Formula  Space group  Case  Theory  Result
Cu2C3Se3  P-1  (110) surface  the study of adsorption in HSE06 (starting from r2SCAN's structures)  hydrogen adsorption energy calculated with the HSE06 hybrid functional 0.006 eV; adsorption energy E_ads of CO calculated with the HSE06 hybrid functional -0.66 eV; HSE06 adsorption energy difference E_ads(H) − E_ads(CO) 0.66 eV
Cd5TeSe4  I-4  neutral Cd vacancy  r2SCAN+rVV10  total magnetic moment change ΔM upon vacancy formation 0.00 Bohr magnetons